DFT results

Fe2WCSn in P4/mmm; LAK (remark: doubtful: it includes the strain energy of another functional's geometry); formation energy: 0.4 eV per atom
tantalum tungsten germanide (Ta2WGe2) in P4/mbm, No. 127; r2SCAN; formation energy: -0.1 eV per atom
Cu3NbSeTe3 in R3m, No. 160; MGGAC; hole mass (harmonic mean over directions): 0.421 m_e
BaAgGa3 intermetallic in I4mm, No. 107; PET-OMat-S (machine-learned potential); bulk modulus: 44 GPa
Al5WCo4 in P4/mmm; PBEsol; bulk modulus: 193 GPa
TiTaO4 in I-4m2, -0.8% biaxial strain in the (001) plane; LAK; density of states within about 0.2 eV of the Fermi level: 0.330 states/eV per atom; spin polarisation near the Fermi level: 80.92 %; largest spin moment on one atom: 0.709 μB
C8H6S2 in P2_1/c, No. 14, under +3.6% shear between [001] and [010]; SCC-DFTB+LJ (tight binding); calculated band gap: 2.6 eV
Al5Ga3N8 in C222, +1.5% uniaxial strain along [100]; r2SCAN (remark: doubtful); hole mass (harmonic mean over directions): 0.773 m_e
Al6AsP5 in Cm, No. 8; r2SCAN; formation energy: -0.7 eV per atom
FeIrNiAl intermetallic in Pmmm, No. 47; PET-OMat-S (machine-learned potential); formation energy: -0.4 eV per atom
Ta4V5 in I4/mmm; LDA (VWN); density of states within about 0.2 eV of the Fermi level: 1.546 states/eV per atom
ordered Hf2Te0.5S0.5 in Pmma, No. 51; r2SCAN; density: 11.24 g/cm³; mean distance to the nearest neighbour: 2.748 Å
niobium iridium germanide (Nb3Ir4Ge4) in Immm, No. 71; N12 (remark: doubtful: it includes the strain energy of another functional's geometry); formation energy: -0.5 eV per atom
borazine (BH2N), 0.5 GPa; rVV10; hole mass (harmonic mean over directions): 5.001 m_e
molybdenum cobalt nickel silicide (MoCoNiSi6) in Imm2, No. 44; MACE-MPA-0 (machine-learned potential); formation energy: -0.3 eV per atom
Fe7Pd2 intermetallic in P-3m1, No. 164, cell parameters taken from Fe7Co2; r2SCAN; density of states within about 0.2 eV of the Fermi level: 0.543 states/eV per atom; spin polarisation near the Fermi level: -61.35 %; largest spin moment on one atom: 3.035 μB